InGaZnO4 (amorphous), 11 non-hydroxyl O atoms (those within 4 Å of the defect) at interstitial H (charge -1; as a hydroxyl; nearest metals In at 2.5 Å, Ga at 2.6 Å, Ga at 2.7 Å, In at 2.8 Å and Ga at 2.9 Å)
functional: r2SCAN
remark: not checked against measurements; a learned potential made the glass; metals trap two of the electrons, and in HSE06 such forms are almost never as stable as charge +1; without the cell's charged background, about 0.2 eV higher per unit of positive charge
mean initial-state O 1s binding-energy shift (relative to the same atoms without the defect): 0.02 eV